{"compound": "Si", "system": "Tiᵢ, charge 0, spin 1, about C3v symmetry, nucleus: Si with 4 Si at 2.35 to 2.42 Å and 1 Ti at 2.75 Å, 2.75 Å from the atom with the most spin, mean of 3 alike", "method": "DD-PBE0 on HSE06 geometries", "remark": "the ground state is unsure", "spin density integrated over the atom's Voronoi cell [electrons]": 0.093}
{"compound": "S1 Zn1", "space_group": "P6₃mc", "system": "wurtzite, (0001)[11̄00] shear, all other stress components relaxed", "method": "r2SCAN", "ΔV/V0 at shear strain γ = 1.4% [%]": 0.0, "ΔV/V0 at shear strain γ = 3.5% [%]": -0.1, "ΔV/V0 at shear strain γ = 7% [%]": -0.2, "ΔV/V0 at shear strain γ = 10.5% [%]": -0.3, "ΔV/V0 at shear strain γ = 14% [%]": -0.6, "ΔV/V0 at shear strain γ = 17.5% [%]": -0.9}
{"compound": "amorphous In-Ga oxide (In:Ga = 1:5)", "system": "Ga atom (bonded to 4 O at 1.82 to 1.87 Å), defect-free, quenched sample 7", "method": "r2SCAN", "remark": "such values missed their lab check; a learned potential made the glass", "⁷¹Ga quadrupolar coupling constant C_Q [MHz]": -14.7, "asymmetry ηQ of the quadrupole coupling tensor": 0.80}
{"compound": "4H-SiC", "system": "Ta_Si, 4H structure, k site of the Si sublattice, defect charge +1", "method": "r2SCAN + T-matrix", "remark": "not checked against measurements; the defect's scattering is probably a little low; a charged defect's resonance can depend on the cell's size", "frequency of the lowest phonon-scattering resonance, sharp or broad, determined from scattering phase shifts [THz]": 3.5}
{"compound": "dehydrated amorphous SiO₂ with strained, exposed Si sites and 1.4 free OH/nm²", "system": "O atom (in C8H11O2Si; bonded to C and Si; one of 2 alike) of reacted SiPh(OMe)3 (split into C8H11O2Si (on O) and CH3O (on Si)), surface coverage 0.69 nm⁻²", "method": "r2SCAN ΔSCF on r2SCAN+rVV10 geometries", "remark": "not checked against measurements; one small patch, and a learned potential made the glass; the surface is metastable, as it has a lower form; other products may be lower", "initial-state part of the O 1s shift (relative to O bonded to C and Si in gaseous SiPh(OMe)3) [eV]": -0.24}
{"compound": "Σ9 (221)[11̄0] symmetric tilt grain boundary in fcc Al", "system": "extension normal to the interface at 0 K, in-plane cell vectors frozen, 80-site bicrystal, minimum width 5.6 Å, interfaces 14 Å apart, 450 eV kinetic energy cutoff, strain relative to the solute-free bicrystal length, tensile stress positive", "method": "r2SCAN", "σnn(ε = 18%) [GPa]": 9.3, "σnn(ε = 19.5%) [GPa]": 9.4, "σnn(ε = 20.25%) [GPa]": 7.3, "σnn(ε = 21%) [GPa]": 7.5, "σnn(ε = 24%) [GPa]": 7.9, "σnn(ε = 27%) [GPa]": 8.1}
{"compound": "Hf1 O4 Zr1", "space_group": "Cmmm", "system": "Ce_Hf", "method": "DD-RSH-CAM", "remark": "not checked against measurements", "emission FWHM at 300 K for hole capture in charge state -1 [eV]": 0.79}
{"compound": "the reaction Si3H8* → SiH3SiH2SiH2* + H* on Si-terminated CoSi2(111) precovered with 6.3 CH2CHCH2 per nm²", "system": "1.12 nm² cell", "method": "r2SCAN+rVV10//rev-vdW-DF2", "remark": "not checked against measurements; the surface itself rearranges; the layer rearranges into a higher form than its reference, and a lower one may exist; an adsorbed state may be short-lived; the search may have missed a lower arrangement of the layer", "reaction energy at infinite separation of the adsorbed species [eV]": 0.85}
{"compound": "amorphous indium gallium oxide with an atomic In:Ga ratio of 2:1", "system": "O atom (bonded to 4 Ga at 1.90 to 2.15 Å), pristine, quenched model 4", "method": "r2SCAN", "remark": "such values missed their lab check; a learned potential made the glass", "oxygen-17 quadrupolar coupling C_Q [MHz]": 1.52, "asymmetry ηQ of the quadrupole coupling tensor": 0.76}
{"compound": "B at the Σ5 (001) twist grain boundary in fcc Ir", "system": "interstitial, 2.71 solute atoms per nm²", "method": "PBEsol + Landauer transport", "remark": "the same calculation in r2SCAN missed its lab check on pure metals' clean boundaries; may not be converged", "ΔRA relative to the clean boundary [fΩ m²]": 0.028, "AR [fΩ m²]": 0.629, "electron reflection coefficient R (mean) [%]": 56.2, "Landauer G/A [×10¹⁵ S/m²]": 0.8936}
{"compound": "hexagonal La₂O₃(0001) hydroxylated to 10.0 OH groups per nm²", "system": "band of the Hf-O stretch of O bonded to Hf and three La (mixed with the La-O stretch of O bonded to Hf and three La; one mode per cell) at the reacting site before the step O-H* + O-HfCl3* → (O)2HfCl2* + HCl (earlier: HfCl4 binds at O-H and loses Cl as HCl), 1.2 nm² supercell", "method": "rev-vdW-DF2", "remark": "not checked against measurements; one of several forms of this termination", "integrated IR absorption intensity per cell, polarised along the surface normal [km/mol]": 63}
{"compound": "monoclinic HfO₂", "space_group": "P2₁/c", "system": "W_Hf–V_O pair, charge +2, spin 1, on the O site with 3 Hf at a mean 2.08 Å, about C1 symmetry, nucleus: Hf with 7 O at 2.04 to 2.23 Å, 3.37 Å from the atom with the most spin", "method": "HSE06", "remark": "hardly checked against measurements for such a metal; the isotropic part lacks core polarization", "isotropic component of the ¹⁷⁷Hf hyperfine tensor [MHz]": 13.4, "dipolar ¹⁷⁷Hf hyperfine coupling constant T (A∥ = a_iso + 2T) [MHz]": 0.45}